ωB97M-V//r2SCAN+rVV10 predicts that PCl3 on a Si(100)-(2×1) slab whose dimer atoms each carry one H (coverage 0.85 per nm², reacted: split into PCl2 (on Si) and Cl (on Si), 1 P-Cl bond opened) (remark: not checked against measurements; other products may be lower) has an adsorption energy of the reacted state relative to the gas-phase molecule (negative if exothermic) of -1.17 eV.